According to PET-OMat-S (machine-learned potential), a neutral Cr vacancy in CrSi2 (Fddd) (36-atom cell, Si-rich) has a formation energy E_f of 1.52 eV.